Simulation summary

Within r2SCAN+rVV10, an unsupported (011) nanosheet comprising 8 cationic layers of orthorhombic Pca21-HfO₂ (polar axis [001], 37 Å² surface cell with 1 × (N substituted for O on the P+ surface, H⁺ adsorbed on the P− surface)) (remark: not checked against measurements) is found to have a surface stress component parallel to the 5.22 Å lattice vector (positive = tensile) of -0.37 N/m, a tension-positive surface stress at right angles to the cell's 5.22 Å side of 4.52 N/m and an absolute shear surface stress along the 5.22 Å lattice vector of 0.13 N/m.